Simulation summary

| Compound | Space group | System | Functional | Remark | Result | measured |
|---|---|---|---|---|---|---|
| S2SeSn4Te | I-4m2 | - | PBE | - | volume 27.9 Å³/atom | - |
| TaW3S8 (tantalum tungsten sulfide) | Pmm2 | - | r²SCAN+D3(BJ) | - | formation energy -1.04 eV/atom | - |
| CoGeLi2O4 | P2/m | - | PBE | doubtful: it includes the strain energy of another functional's geometry | formation energy -1.59 eV/atom | - |
| Mo2CoNiSi2 (molybdenum cobalt nickel silicide) | R-3m | - | PBE | - | density of states within about 0.2 eV of the Fermi level 0.660 states/eV per atom | - |
| MnP-type NiSi | Pnma | - | PBEsol | - | formation energy -0.59 eV/atom | formation enthalpy = -21.41 kcal/mol, or -0.4642 eV/atom (298 K) |
| Ag3AsLi3N | P3m1 | - | r2SCAN | - | density of states within about 0.2 eV of the Fermi level 0.089 states/eV per atom | - |
| AlAsIn3P3 | R3m | - | PET-MAD-S 1.6 (machine-learned potential) | - | volume 24.9 Å³/atom | - |
| Sr2HfZrO6 (strontium hafnium zirconium oxide) | Pmm2 | - | r2SCAN | - | volume 14.1 Å³/atom | - |
| In2AlGaN4 (indium aluminum gallium nitride) | P3m1 | uniaxially strained by +1.6% along [11-20] | PBEsol | - | lattice constant a 3.330 Å; lattice constant c 10.91 Å; density 5.995 g/cm³; mean distance to the nearest neighbour 1.974 Å; shortest distance from Al to its first shell of neighbours 1.868 Å; longest distance from Al to its first shell of neighbours 2.010 Å | - |
| Hf2AlTiC4 (hafnium aluminum titanium carbide) | Pmmm | uniaxially strained by +1% along [100] | LDA | - | longest distance from Hf to its first shell of neighbours 2.252 Å; mean transverse strain -0.241 % | - |
| Ba2PbTiO6 (barium lead titanium oxide) | Fm-3m | - | PBE | doubtful | lowest optical phonon at the zone centre (negative if imaginary) -43.40 cm⁻¹ | - |
| ZrTiSi2 (zirconium titanium silicide) | Pmc21 | uniaxially strained by -1% along [001] | PET-OMat-S (machine-learned potential) | - | volume 16.4 Å³/atom | - |
| ZrTaSe4 (zirconium tantalum selenide) | P-3m1 | - | r²SCAN+rVV10 | - | volume 23.8 Å³/atom | - |
| rutile-type O2Zr | - | - | LDA | doubtful: it includes the strain energy of another functional's geometry | formation energy -3.73 eV/atom | O2Zr (baddeleyite, P21/c): formation enthalpy = -258.2 kcal/mol, or -3.732 eV/atom |
| B2NAs | P-6m2 | - | GFN1-xTB (tight binding) | doubtful: it relaxed to a cell whose proportions differ from the given one's by over 8% | volume 12.3 Å³/atom | - |
| LiFeZr2O6 (lithium iron zirconium oxide) | Pmm2 | external pressure of 8 GPa | LAK | - | net magnetic moment 0.50 μB/atom | - |
| CoNiSi4 (cobalt nickel silicide) | P4/mmm | uniaxially strained by -1% along [001] | PBE | - | lattice constant a 3.820 Å; lattice constant c 5.332 Å; density 4.908 g/cm³; mean distance to the nearest neighbour 2.321 Å; shortest distance from Si to its first shell of neighbours 2.317 Å; longest distance from Si to its first shell of neighbours 2.708 Å | - |
| Bi4GeSnTe8 | C2/m | (001) plane strained biaxially by -0.75% | PBEsol | - | density of states within about 0.4 eV of the Fermi level 0.445 states/eV per atom | - |
| MoS2 (molybdenum sulfide) | - | 2D sheet, in-plane ε_xx = ε_yy = +4% | LAK | - | electron affinity 5.15 eV | - |
| Sc4GaN5 (scandium gallium nitride) | I4/m | - | MACE-MPA-0 (machine-learned potential) | - | lowest optical phonon at the zone centre (negative if imaginary) 79.04 cm⁻¹ | - |
| SnMoS4 (tin molybdenum sulfide) | P-6m2 | uniaxially strained by +1.5% along [0001] | PET-OMat-S+D3(BJ) (machine-learned potential) | - | volume 19.9 Å³/atom | - |
| Al5As2GaN4 | P3m1 | (0001) plane strained biaxially by +3% | PBE | - | strain normal to the (0001) plane -1.986 % | - |
| beta-CsI3Pb | - | - | LAK | - | calculated smallest direct gap 2.008 eV | - |
| BaSi2 | P6/mmm | at 1 GPa | PBE | - | density of states within about 0.2 eV of the Fermi level 0.601 states/eV per atom | - |